solid MnSn(C12H26N2)(C5H5)(CO)2 (C12H26N2 has SMILES CC([N-]C(C)(C)C)C(C)[N-]C(C)(C)C), molecular crystal, space group P21/c, 4 formula units per primitive cell, an ordered model of a disordered crystal by rev-vdW-DF2 -> closest approach of tin and oxygen atoms in different molecules 3.45 angstrom